Computed values

## PdNiSi2 [Pmm2, no. 25], (110) surface plane, film thickness 6.8 Å
r²SCAN+rVV10 results
calculated bandgap: 0.00 eV

## KAuS [Cmcm, no. 63]
PBEsol results
calculated bandgap: 1.92 eV